Calculated properties

Task: estimate the r2SCAN+rVV10 result for a shorted capacitor of polar (Pca21) ZrO2 (001) between O-ended IrO2(100) electrodes (8 cation planes thick, rutile IrO2 strained to fit the film, single domain, polarization counted from cubic fluorite, polarized from bottom to top, with one O moved from the film's outermost layer into the electrode at the top interface, one per 80 Å², neutral cell, planes counted from the interface that the polarization points away from) (remark: not checked against measurements; an electrode reconstructed; the film didn't stay uniform, so its phase and any polarization are only the starting ones).
Answer: N(E_F) in cation plane 1 0.033 per eV per cation, N(E_F) in cation plane 2 0.0021 per eV per cation, N(E_F) in cation plane 3 0.00017 per eV per cation, N(E_F) in cation plane 4 1.5e-05 per eV per cation, N(E_F) in cation plane 5 1.3e-05 per eV per cation and N(E_F) in cation plane 6 0.00014 per eV per cation

Task: estimate the r2SCAN+rVV10 result for ferroelectric t-BaTiO3(001) (P4mm) between (001)-oriented iron plates with no voltage across them (16 cation planes thick, ending in TiO2 below and BaO above, bcc Fe strained to fit the film, abrupt single-domain model, polarized away from the top interface, reached by spontaneous reversal from the opposite polarity, planes counted from the interface that the polarization points away from) (remark: not checked against measurements).
Answer: N(E_F) in cation plane 1 0.018 per eV per cation, N(E_F) in cation plane 2 0.18 per eV per cation, N(E_F) in cation plane 3 0.0016 per eV per cation, N(E_F) in cation plane 4 0.073 per eV per cation, N(E_F) in cation plane 5 0.00094 per eV per cation and N(E_F) in cation plane 6 0.073 per eV per cation

Q: What does r2SCAN+rVV10 give for a shorted capacitor of polar (Pca21) Hf0.5Zr0.5O2 (111) between Ru(0001) electrodes (6 cation planes thick, ordered alloy, hcp Ru strained to fit the film, abrupt single-domain model, polarization counted from cubic fluorite, with Nb in place of the metal of the electrode's first plane at its top interface, polarized away from the top interface, planes counted from the interface that the polarization points away from) (remark: not checked against measurements)?
A: The N(E_F) in cation plane 1 is 0.11 per eV per cation, the N(E_F) in cation plane 2 is 0.0061 per eV per cation, the N(E_F) in cation plane 3 is 0.00034 per eV per cation, the N(E_F) in cation plane 4 is 0.00037 per eV per cation, the N(E_F) in cation plane 5 is 0.0069 per eV per cation and the N(E_F) in cation plane 6 is 0.14 per eV per cation.

Q: What does r2SCAN+rVV10 give for a shorted capacitor of tetragonal (P4mm) BaTiO3 (001) on SrO-ended SrRuO3(001) and under SrO-ended SrMoO3(001) (17 cation planes thick, ending in TiO2, cubic perovskite SrRuO3 and cubic perovskite SrMoO3 strained to fit the film, abrupt single-domain model, polarized away from the top interface, reached by spontaneous reversal from the opposite polarity, planes counted from the interface that the polarization points away from) (remark: not checked against measurements)?
A: The N(E_F) in cation plane 1 is 0.076 per eV per cation, the N(E_F) in cation plane 2 is 0.0011 per eV per cation, the N(E_F) in cation plane 3 is 0.0040 per eV per cation, the N(E_F) in cation plane 4 is 4.8e-05 per eV per cation, the N(E_F) in cation plane 5 is 0.00025 per eV per cation and the N(E_F) in cation plane 6 is 2.9e-06 per eV per cation.